DFT results

Q: What does r2SCAN molecular dynamics give for a struck Si lattice atom in Si2N2O (disilicon dinitride oxide) (sinoite-type, a > b > c, 3 N + 1 O coordinated site, 200 atoms, T = 0 K, PKA direction [-0.32 1 -0.84], 36° off the closest bond, passing 1.0 Å from the O atom 3.6 Å ahead, one run with a 61.6 eV recoil)?
A: The E_kin of the PKA at 413.66 fs is 0.20 eV and the E_kin of the PKA at 619.76 fs is 0.30 eV.

Task: estimate the r2SCAN molecular dynamics result for a struck Mo lattice atom in MoS2 (molybdenum disulfide) (2H stacking, PKA with 6 bonded S, 150-atom cell, 0 K, lattice from r2SCAN+rVV10, launched along [-1 0.52 0.48 0.11] (36° from a bonded neighbour), path 0.9 Å from the Mo atom 3.0 Å in front, one trajectory with 32.6 eV recoil energy).
Answer: E_kin of the PKA at 6.96 fs 28.66 eV, E_kin of the PKA at 9.97 fs 25.00 eV, E_kin of the PKA at 14.95 fs 18.90 eV, E_kin of the PKA at 20.73 fs 13.26 eV, E_kin of the PKA at 31.53 fs 5.45 eV and E_kin of the PKA at 46.99 fs 2.10 eV

Task: estimate the r2SCAN molecular dynamics result for a struck S lattice atom in WS2 (tungsten disulfide) (2H stacking, PKA with 3 bonded W, 150-atom cell, 0 K, lattice from r2SCAN+rVV10, launched along [-1 0.24 0.76 0.03] (38° from a bonded neighbour), path 0.9 Å from the S atom 3.0 Å in front, one trajectory with 20.6 eV recoil energy).
Answer: E_kin of the PKA at 443.43 fs 0.62 eV